DFT results

Calculations on the ligand transfer F* + CH3COCl → Cl* + CH3COF, which hands Cl to a top Al atom (originally bonded to 3 O and 3 F) on fluorinated α-Al2O3(0001), with 15.3 F per nm² (1.37 nm² cell) with r2SCAN+rVV10 (remark: this method missed its lab check on barriers; a higher saddle may lie on the way; a surface atom is also pulled from its site; the product has a lower form; the products lie above the transition state; the saddle covers only part of the step) yield an overall barrier including desorption (largest rise from any state to a later one) of 2.99 eV. With BEEF-vdW on rescaled rev-vdW-DF2 geometries, we obtain for outdiffusion of oxygen at the PtSi(011) surface with Si termination (axis convention b < a < c, θ(O) = 1.3 nm⁻², hop from the preferred site 0–2.37 Å deep to the preferred adsorption site) (remark: not checked against measurements; metastable, as a structure with a displaced host atom lies lower; the saddle leads to a state with a displaced host atom) an overall barrier height excluding zero-point energy of 1.08 eV. Calculations on outward diffusion of C at the Ru(10-11) surface (1.5 C atoms/nm², from its most stable site up to 2.15 Å deep to that on the surface) with RPBE on rescaled rev-vdW-DF2 geometries (remark: the same calculation in rev-vdW-DF2 missed its lab check) yield an overall barrier height excluding zero-point energy of 0.01 eV. Calculations on the etch step (*N)2(*NH)Si(NH2) + HF(g) + H2O(g) → (*N)2SiF(NH2)···*NH2 + H2O(g) (HF adding across the Si-N back bond (to *NH), with H2O as the proton's relay) on β-Si3N4(0001) terminated with 6.0 NH2/nm² and 6.0 NH/nm² (1.50 nm² surface cell) with HSE06-D3(BJ)//r2SCAN+rVV10 (remark: r2SCAN+rVV10 missed its lab check on barriers; a better way to the gas may need less; a lower path may exist) yield an overall barrier including desorption (largest rise from any state to a later one) of 1.99 eV. Calculations on the ligand transfer F* + SiH2Cl2 → Cl* + SiH2FCl, which hands Cl to a top Ga atom (originally bonded to 3 F and 2 O) on fluorinated beta-Ga2O3(010), 11.6 F/nm² (1.37 nm² surface cell) with HSE06-D3(BJ)//r2SCAN+rVV10 (remark: r2SCAN+rVV10 missed its lab check on barriers; a lower path may exist; a more strongly bound state lies off this path; the ligand ends on another atom; the surface is metastable, as it has a lower form) yield an overall barrier including desorption (largest rise from any state to a later one) of 0.13 eV. Calculations on inward diffusion of N at the Co/Si-terminated CoSi(100) surface (the most weakly bound atom of an adsorbed layer of 5.1 N atoms/nm² (4 per cell), with the others left on the surface, from its most stable site on the surface to that up to 2.15 Å deep) with r2SCAN+rVV10 on rescaled rev-vdW-DF2 geometries (remark: not checked against measurements; the slab may have a lower magnetic state; metastable, as a structure with two adatoms bonded lies lower; the saddle leads to a state with a displaced host atom) yield an overall barrier height excluding zero-point energy of 0.90 eV. Calculations on the ligand transfer Cl* + Hacac → acac* + HCl, which hands acac to a top Ga atom (originally bonded to 3 N and 2 Cl) on GaN(0001), with three Cl for every four top Ga atoms (1.05 nm² cell) with RPBE//r2SCAN+rVV10 (remark: r2SCAN+rVV10 missed its lab check on barriers; a higher saddle may lie on the way; includes a rearrangement after desorption; other bonds change too; the polar slab has an unscreened field) yield an overall barrier including desorption (largest rise from any state to a later one) of 2.89 eV. With RPBE on rescaled rev-vdW-DF2 geometries, we obtain for outward C diffusion at the (111) facet of ferromagnetic Ni (carbon at 2.1 atoms/nm², resurfacing from the most favorable site at most 2.15 Å deep to the most favorable surface site) (remark: the same calculation in rev-vdW-DF2 missed its lab check) an overall barrier height excluding zero-point energy of 1.14 eV.